tetragonal HfZrRu$_2$P$_2$ (P$\bar{4}$m2) was studied in PET-OMAD-S (machine-learned potential), where its shear modulus (Hill average) equals 22.54 GPa, its Young's modulus (Hill average) equals 64.57 GPa, its elastic constant C11 equals 193.1 GPa, its elastic constant C12 equals 136.4 GPa, its elastic constant C13 equals 144.7 GPa and its elastic constant C33 equals 188.3 GPa.